Computed values

According to AM05, the neutral point defect Ni(Pt) in a sheet of Pt3NiO8 (36-atom cell) has an electron affinity of 6.63 eV.
At the DFT (LDA) level, the neutral point defect Al(Zr) in Zr2PtPdAl2 [P-6m2] (36-atom cell) shows an electronic DOS in a window of about ±0.4 eV centered on the Fermi energy of 0.593 states/eV per atom.
At the DFT-PBEsol level, CsCa2O6I [R3] shows a K_0 of 72 GPa.
At the DFT-HSE06 level, Na4Li4HfSnO8 [P-1] shows a median of the energy distribution of optical transitions of 10.48 eV.
At the DFT-r2SCAN level, Ga substituting for Al (next to 12 Sc) in Sc5Al3 [C2/m] (1 in 12) shows a lattice constant a of 6.113 Å, a cell length b of 6.114 Å, a unit-cell parameter c of 9.305 Å, a mean distance between the dopant and its 12 nearest neighbours of 3.140 Å and a volumetric strain based on volume per atom of -0.420 %.
At the DFT (LDA) level, Te substituting for Sb (5-fold site) in a sheet of AuSb2S2 (1 in 8) (remark: doubtful: it includes the strain energy of another functional's geometry) shows a substitutional energy of 1.17 eV.
According to DFT-PBEsol, a CaLaPdAu(110) slab [F-43m] (7.6 Å film) has a calculated bandgap energy of 0.00 eV.
According to DFT-HSE06, the neutral point defect Cs(K) in ordered Cs0.75K0.25Cl [Cmmm] (32-atom cell, from the pure elements) (remark: doubtful: it includes the strain energy of another functional's geometry) has a formation energy of -0.09 eV.
At the DFT-PBEsol level, Mg substituting for Hg in HgZn2S2Se [P3m1] (1 in 4) shows a substitutional energy of -2.52 eV.
At the DFT-r2SCAN level, Ba2SrLa4O9 [R3] (remark: doubtful) shows a m_h* (harmonic average over directions) of 2.840 m_0.
According to DFT (LDA), an atomically thin sheet of CaPS3 [C2/m] (1 layer) has a calculated minimum direct band gap of 2.416 eV.
According to DFT (LDA), a neutral Na vacancy (6-fold site) in Fr2Na3Br5 [C2/m] (30-atom cell) has a total magnetic moment per cell of 0.921 μB and a maximum site-projected spin moment of 0.116 μB.
According to PET-OMat-S (machine-learned potential), LaPtGa2Al [Imm2] has an isotropic shear modulus μ (Hill approximation) of 37.55 GPa, an E_Hill of 98.50 GPa, a Poisson's ratio (Hill) of 0.312, a polycrystalline P-wave velocity of 4.106 km s⁻¹, a transverse elastic wave velocity in the polycrystal of 2.147 km s⁻¹ and a Debye temperature derived from elastic moduli of 261.7 K.
At the r2SCAN+rVV10+SOC level, the point defect Sb(Si) (4-fold site) in Sr2Pd4CuSi3 [P-4m2] (1 in 12) (remark: doubtful: it includes the strain energy of another functional's geometry) shows a substitutional energy of -0.42 eV.
According to DFT-HSE06, the point defect Zn(Ru) in WC-type RuB (25% Zn) has an electronic DOS in a window of about ±0.4 eV centered on the Fermi energy of 0.141 states/eV per atom.
At the OFR2 level, ordered Hf0.25Zr0.75P [P3m1] shows an electronic DOS in a window of about ±0.4 eV centered on the Fermi energy of 0.309 states/eV per atom.
At the DD-RSH-CAM level, ordered ZnS0.75Te0.25 [Amm2] shows a calculated largest eigenvalue gap in the neighborhood of the Fermi level of 2.096 eV and a calculated gap between the highest occupied and lowest unoccupied levels of 2.096 eV.
According to N12, the point defect W(Mo) in HfZrMoN3 [P63mc] (1 in 8) has an electronic DOS in a window of about ±0.4 eV centered on the Fermi energy of 0.474 states/eV per atom.
According to DFT-r2SCAN, a neutral Cl vacancy in CsScCdCl6 [P312] (27-atom cell) has a total magnetic moment per cell of 1 μB.
At the MACE-MPA-0 (machine-learned potential) level, Sc5IrIn4 [P4/mmm] shows a mean atomic volume of 21.5 A^3/atom.
According to DFT-PBEsol, the point defect Pd(Pt) (8-fold site) in LaPt4Ga6 [P-6m2] (1 in 12) has a substitutional energy of 0.30 eV.
At the DFT-r2SCAN level, the (100) surface of LiAuS2 [C2/m] (13.4 Å film) shows a specific surface energy of 0.23 J/m^2.
According to r2SCAN+SOC, a MnP-type WP(010) slab (8.1 Å film) (remark: doubtful: it includes the strain energy of another functional's geometry) has a specific surface energy of 2.15 J/m^2.
At the DFT-PBEsol level, a DyPd2Sn(110) slab [Fm-3m] (7.1 Å film) shows a specific surface energy of 1.00 J/m^2.